Calculated properties

(10-10) face of GaN with no adsorbed species, recoil ejection of N from the surface, 0.99 nm² slab at 0 K, outermost N launched along the outward normal, 3 bonds to substrate Ga by HSE06 on r²SCAN geometries (remark: not checked against measurements) => frozen-geometry removal energy E_rem of neutral N 6.98 eV
amorphous gallium zinc oxide with an atomic Ga:Zn ratio of 5:1, Ga atom (bonded to 4 O at 1.79 to 1.91 Å), sample 6, generated by quenching, no defect introduced by r²SCAN with semicore states (remark: such values missed their lab check; a learned potential made the glass) => C_Q(⁷¹Ga) 15.7 MHz
Re [P63/mmc, #194], vacancy-assisted Fe migration, substitutional on the Re site, paired with V_Re by optB86b-vdW on r²SCAN geometries (remark: the same calculation in r2SCAN missed its lab check on differences between solutes) => Ea for diffusion, equilibrium cv 4.93 eV, Ea for diffusion at constant cv 1.59 eV
TiSi2 [Cmcm], Re on Si's site, the lowest of the inequivalent sites by RPBE on r²SCAN geometries (remark: not checked against measurements) => Re impurity formation energy, referenced to bulk Re and bulk Si 1.18 eV
hexagonal BN monolayer, reaction ZnEt2 → ZnEt* + Et* (dissociative adsorption), slab area 1.35 nm² per cell by rev-vdW-DF2//r²SCAN+rVV10 (remark: not checked against measurements) => binding energy of the reactant to the surface (negative if bound) -0.46 eV, final-state energy referenced to the separated reactants 0.86 eV
pristine NiSi(010) in the Pnma setting with b as the smallest lattice parameter, N atom (bonded to 2 C and Hf; one of 2 alike) of intact adsorbed Hf(NMe2)4, coverage 0.44 × 10¹⁴ cm⁻² by r²SCAN ΔSCF on r²SCAN+rVV10 geometries (remark: its lab check passed, but had no case like this; the thin slab distorts; the surface is metastable, as it has a lower form; partly dissociated, with a bond stretched by over 18%) => EB(N 1s) (EF = 0, calibrated to one experimental line) 398.02 eV
galena (PbS) [Fm-3m, #225], Ru on the Pb site (Ru(Pb)) by r²SCAN+rVV10 => d_min(Ru–S), q = 0 2.46 Å, displacement of Ru from the lattice site in charge state 0 0.01 Å
m-HfO2, W–Zr defect pair (W(Hf)–Zr(Hf)), charge +1, spin 1/2, about C1 symmetry, nucleus: Hf with 7 O at 2.03 to 2.24 Å, 3.3 Å from the atom with the most spin by PBEsol on HSE06 geometries => N↑ − N↓ in the atom's Voronoi cell 0.002 electrons
4H-SiC, N–vacancy defect pair (N(C)–Va(C)), first defect on the hexagonal (h) and second on the cubic (k) C site, net magnetic moment 1 μB when the charge is +2 and 0 μB when it is +1 by HISS (remark: a lower electronic state was found; the pair isn't bound at some charges; other motions may carry the capture; the carrier changes its orbital on the way; such barriers missed their lab check, and real ones can be far lower) => Marcus barrier for electron capture in charge state +2 0.36 eV
a-HfO2-coated a-InGa3Zn2O8, O atom (bonded to 1 Ga at 1.96 Å, 1 Hf at 2.02 Å and 2 Zn at 2.11 to 2.14 Å; 5.0 Å from the defect's centre; 0.3 Å into the amorphous InGa3Zn2O8 from the interface) at an O vacancy (charge +2; 1.1 Å into the amorphous HfO2 from the interface) in a stack by r²SCAN ΔSCF on HSE06 geometries (remark: atoms' shifts narrowly missed their lab check; one small model of the interface; includes a wider rearrangement of the stack) => ΔEB(O 1s) relative to the same atom in the defect-free system 1.54 eV
anosovite-type Ta3N5, Ag interstitial (Ag(i)) by DD-RSH-CAM (remark: a lower state may be missing; less sure for a partly filled d or f shell; a charge may not be stable; this method missed its lab check) => transition level ε(+1/+3) measured from the VBM 0.03 eV, transition level ε(+1/+3) measured down from the CBM 2.28 eV
CH3CH(a) → CH3C(a) + H(a) on HfN(100)-Hf/N by rev-vdW-DF2 => length of the breaking C-H bond in the transition state 1.73 Å, modulus of the imaginary harmonic frequency of the transition structure on a rigid slab 815 cm⁻¹, net charge on the adsorbate at the saddle point (Bader partitioning) -0.59 e, ZPE correction to Ea,fwd -0.10 eV
gaseous MoCl5(py), name: pentachloro(pyridine)molybdenum by G0W0@ωB97X-D3(BJ)//ωB97X-D3(BJ) (remark: not checked against measurements) => vertical ionization energy from occupied level 31 (counted from the HOMO, degenerate levels as one) 25.0 eV, vertical ionization energy from occupied level 32 (counted from the HOMO, degenerate levels as one) 26.3 eV, vertical ionization energy from occupied level 33 (counted from the HOMO, degenerate levels as one) 30.3 eV
In2O3 glass, reaction In-O + NH3 → In-NH2 + H-O of one molecule with one In-O bond, one representative scissile bond (2.24 Å), attacked In centre bound to 6 O, leaving-group O bound to 4 In at 99°, 100° and 103° to the scissile bond by transition-state theory on r²SCAN+rVV10 (remark: not checked against measurements; a learned potential made the glass; other bonds change too; includes the molecule's move from another atom, where it may react more easily; rough, as the saddle's unstable mode wasn't resolved; the attacked bond doesn't fully break; no tunnelling or back reaction) => log₁₀(k0/s⁻¹) at 25 °C, with the zero-point term absorbed into the prefactor k0 13.7, log₁₀(k0/s⁻¹) at 400 °C, with the zero-point term absorbed into the prefactor k0 13.2, log₁₀(k0/s⁻¹) at 900 °C, with the zero-point term absorbed into the prefactor k0 13.1
an adatom of Al on the S face on free-standing monolayer MoSSe (Janus 2H) by dielectric-dependent range-separated hybrid r²SCAN (remark: a charge is only barely stable) => stable defect charge q (EF = midgap) 1 e, most positive stable charge state 1 e, minimum stable defect charge q_min -1 e
a free-standing (010) film of 6 cation layers cut from polar orthorhombic (Pca21) Hf0.5Zr0.5O2, polar axis c, Hf and Zr in alternate planes, 2×1 cell, bare, doped with 1 Sr for Hf and 1 O vacancy per 53 Å² cell, dopants in the middle layers by PBEsol on r²SCAN+rVV10 geometries (remark: not checked against measurements; includes a lasting rearrangement of the host; includes a rearrangement of a face) => solution energy relative to rock-salt SrO and monoclinic HfO2 -0.084 eV per Sr, absolute change in vacuum-level offset upon doping 1.16 eV
vacancy-compensated La-doped Pca2₁ ZrO2, La on 6.25% of cation sites and vacancies on 1.56% of O sites, +1% biaxially strained (001) film, disorder represented by a single Zr30La2O63 SQS, concerted polarization flip, polar and spacer layers exchanging roles by r²SCAN+rVV10 (remark: not checked against measurements) => transition-state energy for polarization switching, relative to the initial polar state 32.5 meV per formula unit, energy of the polarization-reversed state with respect to the starting state, for a fixed dopant arrangement 18.8 meV per formula unit, Psp (half the switching charge along c) 36.7 μC/cm²
Rh [Fm-3m], Re on Rh's site at the 1/2⟨110⟩ edge dislocation, Burgers vector 1/2⟨110⟩, line along ⟨112⟩, glide plane (111), one defect per 9.3 Å of line by DFT (PBEsol) => nearest-neighbor distance of Re at the dislocation core 2.61 Å, Loewdin partial charge of the rhenium atom at the dislocation core 0.29 e, separation between the most favourable binding site and the centre of the dislocation core 4.3 Å, Voronoi excess volume of its most favourable core site before segregation 4.8 %
the reaction CCCH2CH2CHO* → CCCH2CH2CO* + H* on Ir(100) by r²SCAN+rVV10//rev-vdW-DF2 (remark: not checked against measurements) => reaction energy at infinite separation of the adsorbed species -0.82 eV
amorphous indium gallium oxide with an atomic In:Ga ratio of 1:5, Ga atom (bonded to 5 O; to 4 O without the defect; 3.92 Å from the defect) at an O vacancy (charge +2; the missing O was bonded to 1 In and 2 Ga; nearest metals In at 1.9 Å, Ga at 2.0 Å, Ga at 2.6 Å, Ga at 2.7 Å and In at 3.3 Å) by r2SCAN meta-GGA (remark: such values missed their lab check; a learned potential made the glass; includes a lasting rearrangement of the glass) => C_Q(⁷¹Ga) -27.2 MHz, asymmetry parameter of the nuclear quadrupole interaction 0.68
Si(CH3)2(CHCH2) on Al/Cu-terminated θ-CuAl2(101) by RPBE//rev-vdW-DF2 (remark: the same calculation in rev-vdW-DF2 missed its lab check) => formation energy w.r.t. CH4(g) + SiH4(g) + H2(g) 3.64 eV
Si3H8 adsorbed on Ru/Si-terminated CsCl-type RuSi(110) precovered with 6.2 CO per nm², 0.97 nm² cell by rev-vdW-DF2 (remark: this method missed its lab check on clean surfaces; it may split as it lands; an adsorbate has partly split) => ΔE_ads relative to the clean surface (positive = weaker adsorption) 2.66 eV
ZrSiO4 [I41/amd, #141], P–Y defect pair (P(Si)–Y(Zr)), ground-state structure at each charge state q by HSEsol (remark: the pair may not be bound; its two charges lie on unlike sites or axes; not checked against measurements) => transition level ε(−2/0) measured from the VBM 5.99 eV, pressure coefficient of the (0/-2) transition level relative to the valence band maximum 23 meV/GPa, ∂(E_CBM − ε(0/-2))/∂P 3 meV/GPa
one Nb atom adsorbed on (2×1)-O/Mo(110) with 1/2 ML O at 3-fold hollow sites, reacted surface configurations included by r²SCAN+rVV10 (remark: this method missed its lab check; it reacts with the surface, and a lower structure may well be missing) => adsorption energy relative to the isolated gas-phase atom (positive = exothermic) 5.49 eV